First-principles data

formula & symmetry & case & theory & remark & result \\
\hline
Au2LiNaGe2 & No. 44 & neutral vacancy on the sodium sublattice, supercell of 24 atoms & DFT (r2SCAN) & - & DOS within ~0.4 eV of EF 0.301 states/eV per atom \\
Ni23B6 & No. 225 & - & DFT (PBE) & doubtful & DOS within ~0.4 eV of EF 1.069 states/eV per atom; spin polarisation near the Fermi level -17.21 % \\
PbCdNa2 & No. 216 & neutral lead on the cadmium site, supercell of 32 atoms & DFT (PBE) & - & DOS within ~0.4 eV of EF 0.296 states/eV per atom \\
NiTi3Si4 & No. 6 & - & DFT (PBE) & - & DOS within ~0.4 eV of EF 0.516 states/eV per atom \\
Pb3La5 & No. 193 & lead-site aluminum, site fraction 1/12 & DFT (PBE) & - & DOS within ~0.4 eV of EF 1.126 states/eV per atom \\
ordered Sn0.125Si0.375Ge0.5 & No. 42 & - & AM05 & - & DOS within ~0.4 eV of EF 0.033 states/eV per atom; excess enthalpy over a mechanical mixture of Pmma SnGe and Pmma SiGe 21.25 meV per atom \\
ThSiS & No. 139 & silicon-site arsenic, site fraction 1/10 & r2SCAN+SOC & - & DOS within ~0.4 eV of EF 0.206 states/eV per atom \\
WTaC & No. 156 & - & WC & - & DOS within ~0.4 eV of EF 0.348 states/eV per atom \\
Ge2SiC & No. 25 & carbon-site phosphorus, 12.5% P substitution & GFN1-xTB (tight binding) & doubtful: the cells may differ in a second way, such as a distortion that only some of them made, so their differences needn't come from the stated change & DOS within ~0.4 eV of EF 0.100 states/eV per atom \\
Ta2TiHfSi8 & No. 6 & neutral vacancy on the silicon sublattice (site 5 of 8), supercell of 24 atoms & DFT (r2SCAN) & - & DOS within ~0.4 eV of EF 0.282 states/eV per atom \\
V2Mo8Ge3Si3 & C2 & - & DFT (PBE) & - & DOS within ~0.4 eV of EF 0.661 states/eV per atom \\
NiPtCoFe3 & No. 156 & neutral vacancy on the nickel sublattice, supercell of 36 atoms & r2SCAN+rVV10 & - & DOS within ~0.4 eV of EF 0.669 states/eV per atom; spin polarisation near the Fermi level -59.97 %; net spin magnetization integrated over the cell 66.97 μ_B; highest spin moment of any atom 3.042 μ_B \\
Al2Na2SiGe & No. 99 & - & SCAN & - & DOS within ~0.4 eV of EF 0.128 states/eV per atom \\
Si2CGe & No. 8 & carbon-site nitrogen (site 1 of 2), 25% N substitution & DFT (PBEsol) & - & DOS within ~0.4 eV of EF 0.153 states/eV per atom \\
ThB6 & No. 221 & thorium-site lanthanum, site fraction 1/4 & LDA+SOC & doubtful: the k-mesh, or the interpolation on it, may be too coarse & DOS within ~0.4 eV of EF 0.222 states/eV per atom \\
Cd3SeTe2 & No. 5 & - & optB88-vdW & - & DOS within ~0.4 eV of EF 0.088 states/eV per atom \\
ordered NiSi0.25Ge0.75 & No. 6 & germanium-site aluminum (site 3 of 3), 8.33% Al substitution & r2SCAN+SOC & - & DOS within ~0.4 eV of EF 0.296 states/eV per atom \\
SnCd2S2Se & No. 107 & - & DFT (PBEsol) & doubtful & DOS within ~0.4 eV of EF 0.152 states/eV per atom \\
AlNi & No. 166 & neutral nickel on the aluminum site, +1.6% equibiaxial strain in (0001) ∥ cubic {111}, supercell size: 32 atoms & DFT (PBE) & - & DOS within ~0.4 eV of EF 0.566 states/eV per atom \\
ordered Sn0.5Ge0.5 & No. 166 & tin-site gallium, site fraction 1/14 & DFT (PBE) & - & DOS within ~0.4 eV of EF 0.209 states/eV per atom \\
La4Zn8C4As3P & No. 107 & - & DFT (PBE) & doubtful & DOS within ~0.4 eV of EF 0.138 states/eV per atom \\
Pd2PtTiSi4 & No. 6 & neutral palladium on the titanium site, supercell of 32 atoms & DFT (PBE) & - & DOS within ~0.4 eV of EF 0.372 states/eV per atom \\
AlCu6Ti & No. 25 & - & DFT (r2SCAN) & - & DOS within ~0.4 eV of EF 0.430 states/eV per atom \\
Sn4Cu2AuCo & No. 156 & tin-site indium (next to 3 Co and 3 Cu), 25% In substitution & DFT (r2SCAN) & - & DOS within ~0.4 eV of EF 0.532 states/eV per atom \\